Computed values

CoAl [Pm-3m], in compression along [111], other stresses relaxed | DFT (r2SCAN) (remark: past the first instability in r2SCAN) | length of the most stretched Co–Al bond at 30% compressive strain: 2.534 Å
reaction Al(Me-amd)Cl2* → Al(Me-amd)Cl* + Cl* on Al/Cu-terminated η2-CuAl(001) (axes b < c < a), Me-amd: N,N'-dimethylacetamidinate | RPBE//rev-vdW-DF2 (remark: this method puts whole depositions too far uphill) | surface reaction energy ΔE, each adsorbate in its own cell: -0.33 eV